Simulation summary

DFT (r2SCAN) predicts that a neutral Te-on-Pb antisite defect (Te_Pb) in Pb2CdSeTe2 [P-3m1, #164] (24-atom supercell, referenced to the pure elements) has a defect formation enthalpy ΔH_f of 1.6 eV.